[DFT (r2SCAN)] Ca3Zn2In3 (Cmcm): electric field gradient V_zz at Zn = 3.43 ×10²¹ V/m², electric field gradient asymmetry η at the zinc nucleus = 0.14, magnitude of the Zn quadrupole coupling constant = 10.1 MHz, frequency of the uppermost Zn NQR line = 3.03 MHz